Simulation summary

1. HI adsorbed on hydroxylated m-HfO₂(1̄11), 2.3 terminal + 2.3 bridging OH nm⁻², coverage 0.76 per nm², intact: r2SCAN+rVV10 (remark: at best metastable, as a reacted form is lower in r2SCAN+rVV10) shortest I-Hf bond length between adsorbate and surface 3.34 angstrom, maximum adsorption-induced I–H bond length change 0.018 angstrom